[ωB97M-V//ωB97X-D3(BJ)] the gas-phase dissociation RhH2Cl⁻ → RhHCl⁻ + H (remark: not checked against measurements): dissociation energy at 0 K = 2.88 eV
[ωB97M-V//ωB97X-D3(BJ)] unimolecular dissociation pathway Te(CF₃)₂⁻ → CF₃⁻ + Te(CF₃) in vacuum (remark: not checked against measurements): dissociation energy at 0 K = 1.56 eV
[ωB97M-V//ωB97X-D3(BJ)] gas-phase dissociation SnH3(NMe2)⁻ → SnH3 + NMe2⁻ (remark: not checked against measurements; the ion is at best metastable): dissociation energy at 0 K = 1.84 eV
[ωB97M-V//ωB97X-D3(BJ)] gas-phase dissociation Zr(OMe)3⁺ → Zr(OMe)2 + OCH3⁺ (rearranged) (remark: not checked against measurements; a ground state's spin is unsure; spin-contaminated): dissociation energy at 0 K = 6.38 eV
[ωB97M-V//ωB97X-D3(BJ)] gas-phase dissociation n-C5H12⁺ → CH3CHCH2CH2CH3⁺ + H, parent molecule: pentane (remark: not checked against measurements): dissociation energy at 0 K = 1.11 eV
[ωB97M-V//ωB97X-D3(BJ)] gas-phase dissociation BCl(OtBu)⁻ (in loosely held pieces) → BCl + OtBu⁻ (remark: not checked against measurements): dissociation energy at 0 K = 3.75 eV
[ωB97M-V//ωB97X-D3(BJ)] Fe⁻ + F dissociation channel of gas-phase FeF⁻ (remark: not checked against measurements; unsure, as CCSD(T) disagrees): dissociation energy at 0 K = 5.92 eV
[ωB97M-V//ωB97X-D3(BJ)] Cl⁻ + ZrF₂Cl dissociation channel of isolated ZrF₂Cl₂⁻ (remark: not checked against measurements): dissociation energy at 0 K = 2.61 eV
[ωB97M-V//ωB97X-D3(BJ)] gas-phase dissociation SnMe2Br2⁻ → SnMe2Br⁻ + Br (remark: not checked against measurements): dissociation energy at 0 K = 2.36 eV
[ωB97M-V//ωB97X-D3(BJ)] the gas-phase dissociation CoF(NH2)⁺ → CoF + NH2⁺ (remark: not checked against measurements; a ground state's spin is unsure; spin-contaminated): dissociation energy at 0 K = 5.28 eV
[ωB97M-V//ωB97X-D3(BJ)] gas-phase dissociation SiMe3(iPr)⁺ → SiMe2(iPr)⁺ + CH3 (remark: not checked against measurements): dissociation energy at 0 K = 1.52 eV
[ωB97M-V//ωB97X-D3(BJ)] gas-phase dissociation Ca(allyl)2⁻ → Ca(allyl)⁻ + allyl (remark: not checked against measurements): dissociation energy at 0 K = 1.94 eV